First-principles data

We ran DFT-r2SCAN on Hf3WN6 (Pna21) and found that its density is 10.66 g/cc, its signed distance to the hull of all other phases (positive above) is 125 meV atom⁻¹ and its energy of cohesion is 6.93 eV atom⁻¹.